Computed values

r2SCAN meta-GGA gives CdBe2Se3 (Fdd2) (300 K) a κ_lat of 6.6 W/(m·K), a lattice thermal conductivity κ_l in the absence of isotopic disorder of 6.8 W/(m·K), a lattice thermal conductivity κ_L for 100 nm grains of 2.6 W/(m·K), a lattice contribution to the thermal diffusivity of 3.8 mm²/s, a C_V per unit volume of 1.75 MJ/(m³ K) and a heat-capacity-weighted anharmonic phonon linewidth as a percentage of frequency of 0.92.
r²SCAN+rVV10 gives Al2SnTe (I-42d) (600 K) a κ_lat of 8.0 W/(m·K), a lattice thermal conductivity κ_l in the absence of isotopic disorder of 8.2 W/(m·K), a lattice thermal conductivity κ_L for 100 nm grains of 3.9 W/(m·K), a lattice contribution to the thermal diffusivity of 5.9 mm²/s, a C_V per unit volume of 1.35 MJ/(m³ K) and a heat-capacity-weighted anharmonic phonon linewidth as a percentage of frequency of 1.8.
r2SCAN meta-GGA predicts that BaBiAlO4 (P21/m) (300 K) has a κ_lat of 1.2 W/(m·K), a lattice thermal conductivity κ_l in the absence of isotopic disorder of 1.2 W/(m·K), a lattice thermal conductivity κ_L for 100 nm grains of 0.97 W/(m·K), a lattice contribution to the thermal diffusivity of 0.62 mm²/s, a C_V per unit volume of 1.85 MJ/(m³ K) and a heat-capacity-weighted anharmonic phonon linewidth as a percentage of frequency of 6.2.
r²SCAN+rVV10 predicts that Ba2YSe3 (C2/m) (at 600 K) (remark: metallic, and in good metals electrons carry most of the heat; the lattice part leaves out scattering by electrons, so may be too high) has a lattice thermal conductivity κ_L in the a direction of 2.9 W/(m·K), a κ_lat (b axis) of 2.7 W/(m·K) and a lattice thermal conductivity κ_l in the c direction of 2.7 W/(m·K).